formula, symmetry, system, functional, result, lab value
MgCdTe2, P3m1, "+3% uniaxial strain along [11-20], other dimensions held", PET-MAD-S 1.6 (machine-learned potential), "energy relative to the unstrained cell 5.300 meV/atom; uniaxial stress, positive in tension 1.611 GPa", -
HfTiSe4, -, "2D form, lattice fixed to that of HfZrSe4", PBEsol, mean distance to the nearest neighbour 2.596 Å; height between the outermost atoms 3.041 Å; mean distance from the Ti site to its 6 nearest neighbours 2.585 Å, -
HfZr3S8, P-4m2, pressurized to 1.5 GPa, HSE06@PBE, calculated smallest direct gap 1.865 eV, -
In2GaPAs2, Cm, -2% (001) biaxial strain, PBEsol, volume 24.7 Å³/atom, -
WMoS4, -, "2D form, biaxially strained in plane by +1.5%", Stillinger-Weber (force field), "energy relative to the unstrained cell 5.510 meV/atom; mean in-plane stress, positive in tension 2.014 N/m", -
Pt10AuAlP2, Pmmm, +1.5% (001) biaxial strain, PBE, lattice constant a 3.969 Å; lattice constant b 7.195 Å; lattice constant c 7.737 Å; density 16.81 g/cm³; mean distance to the nearest neighbour 2.517 Å; shortest distance from Au to its first shell of neighbours 2.886 Å, -
c-boron arsenide, -, -, GFN1-xTB (tight binding), bulk modulus 158 GPa, "bulk modulus = 142 GPa (cubic, single crystal)"
Au2Ga2S3Se, Pm, -, PET-MAD-S 1.6 (machine-learned potential), formation energy -0.25 eV/atom, -